| crystal | system | method | remark | domain-wall propagation barrier in the absence of the defect, at equal wall area [eV] |
|---|---|---|---|---|
| N substituting for O at a (011)-oriented head-to-tail 90° domain wall in ferroelectric orthorhombic Hf0.5Zr0.5O2 (Pca21) | a twin that exchanges b and c, by the operation (a,c,b), cations ordered in planes that alternate along a, charge -1, defect at (0.25, 0.75, 0.75) of the non-polar parent's cell, 3-fold O site, one defect per 75 Å² of wall, wall moving with oxygen staying in its cation tetrahedron | HSE06 on r2SCAN+rVV10 geometries | not checked against measurements | 0.041 |
| Na substituting for Ba at the 180° domain wall on (100) in tetragonal BaTiO3 | a, b lattice-matched to SrTiO3, defect charge -1 e, position (0, 0, 0) in fractions of the non-polar parent unit cell, 1 defect/65 Å² of domain wall, wall constrained to stay flat while moving | r2SCAN on r2SCAN+rVV10 geometries | not checked against measurements | 0.312 |
| hafnium substituting for aluminum at the 180-degree domain wall on (10-10) in wurtzite AlN | zigzag IDB*, -2% biaxial strain perpendicular to c, q = +1, 92 Å² of wall per defect, moving wall constrained to stay flat | PBEsol on r2SCAN+rVV10 geometries | not checked against measurements | 3.561 |
| vacancy of O at the head-to-tail 90° domain wall on (101) in tetragonal PbTiO3 | charge state +2, defect at fractional coordinates (0.5, 0.5, 0) of the nonpolar parent cell, one defect per 89 Å² of domain wall | PBEsol on r2SCAN+rVV10 geometries | not checked against measurements; a lower bound | 0.047 |
| lanthanum substituted on the zirconium site at the 180° domain wall on (100) in ferroelectric Pca2_1 ZrO2 | with the tetragonal pattern reversed and the polar layers in register, charge -1, defect at (0, 0, 0) of the non-polar parent's cell, one defect per 51 Å² of wall, wall moving with oxygen crossing the cation plane | PBEsol on r2SCAN+rVV10 geometries | not checked against measurements | 0.086 |
| zirconium substituted on the hafnium site at the 180° domain wall on (100) in ferroelectric Pca2_1 HfO2 | wall without tetragonal-mode reversal or polar-layer shift, moving with O kept inside its cation tetrahedron, one q = 0 defect per 51 Å² of wall, located at (0, 0, 0) in the non-polar parent cell | PBEsol on r2SCAN+rVV10 geometries | not checked against measurements; depends on the cell's width | 0.321 |
| a proton bound to O at the 180° domain wall on (11-20) in R3c LiTaO3 | the Y wall, charge +1, defect at (0.25, 0.625, 0.875) of the non-polar parent's rhombohedral cell, one defect per 81 Å² of wall | r2SCAN+rVV10 | not checked against measurements | 0.130 |
| Al_Hf + V_O complex at the (010)-plane 180° domain wall in Pca2₁ orthorhombic HfO2 | with the tetragonal pattern reversed and the polar layers in register, which is locally Pbca, charge +1, defect at (0, 0, 0) and (0.25, -0.25, 0.25) of the non-polar parent's cell, 3-fold O site, one defect per 53 Å² of wall, wall moving with oxygen staying in its cation tetrahedron | LDA on r2SCAN+rVV10 geometries | not checked against measurements | 1.975 |